1. CsC2O2 (C2/m): DFT (r2SCAN) electronic contribution to the dielectric constant 2.77
2. orthorhombic RbBiCl3F (Pmma): DFT (r2SCAN) electronic contribution to the dielectric constant 3.38
3. monoclinic Ti2O3(TeO3) (P2_1): DFT (r2SCAN) electronic contribution to the dielectric constant 5.67
4. orthorhombic LiCa2LuSe4 (Cmmm): DFT (r2SCAN) electronic contribution to the dielectric constant 5.48
5. tetragonal KAgBr2 (P4/mmm): DFT (r2SCAN) electronic contribution to the dielectric constant 3.69, lowest optical phonon frequency -40 cm-1, highest Γ-point phonon frequency including LO–TO splitting 204 cm-1
6. tetragonal RbSn2Br5 (I4/mcm): DFT (r2SCAN) electronic contribution to the dielectric constant 4.65
7. Li4SnS4 (Pnma): DFT (r2SCAN) electronic contribution to the dielectric constant 4.17, lowest zone-center optical phonon frequency 35 cm-1, highest Γ-point phonon frequency including LO–TO splitting 475 cm-1
8. rhombohedral ScZn3P3 (R3m): DFT (r2SCAN) electronic contribution to the dielectric constant 14.10, lowest zone-center optical phonon frequency 14 cm-1, highest Γ-point phonon frequency including LO–TO splitting 385 cm-1
9. tetragonal LiMgPS4 (I-4): DFT (r2SCAN) electronic contribution to the dielectric constant 3.88, lowest zone-center optical phonon frequency 79 cm-1, highest Γ-point phonon frequency including LO–TO splitting 592 cm-1, average frequency of the IR-active modes 158 cm-1
10. rhombohedral ReSbO6 (R-3): DFT (r2SCAN) electronic contribution to the dielectric constant 6.09, lowest optical phonon frequency 185 cm-1, highest Γ-point phonon frequency including LO–TO splitting 975 cm-1, width of the negative-permittivity region between 770 and 1250 cm⁻¹ 137 cm-1
11. antiperovskite Mg3AsN (Pm-3m): hybrid DFT (HSE06) electronic contribution to the dielectric constant 8.61, lowest zone-center optical phonon frequency 143 cm-1, highest Γ-point phonon frequency including LO–TO splitting 629 cm-1
12. trigonal LiBiSe2 (P3m1): DFT (r2SCAN) electronic contribution to the dielectric constant 8.91, lowest zone-center optical phonon frequency 62 cm-1, highest Γ-point phonon frequency including LO–TO splitting 378 cm-1, average frequency of the IR-active modes 67 cm-1
13. CsBa2SnS4Cl (P21/c): DFT (r2SCAN) electronic contribution to the dielectric constant 4.16
14. monoclinic KBiO2 (C2/c): DFT (r2SCAN) electronic contribution to the dielectric constant 3.95, lowest zone-center optical phonon frequency 66 cm-1, highest Γ-point phonon frequency including LO–TO splitting 590 cm-1, ω_min of the polar optical modes 111 cm-1, static birefringence Δn(0) 2.34
15. orthorhombic Cu3PSe3S (Pmn2_1): DFT (r2SCAN) electronic contribution to the dielectric constant 10.91, lowest zone-center optical phonon frequency 53 cm-1, highest Γ-point phonon frequency including LO–TO splitting 441 cm-1
16. vacancy-ordered double perovskite rubidium hexachlorotellurate (Fm-3m): DFT (r2SCAN) electronic contribution to the dielectric constant 3.32